Calculated properties

A (1 1 2)-oriented surface of NbPd6Cd (space group P4/mmm) was studied in DFT-r2SCAN, where its surface formation energy equals 1.65 J/m2.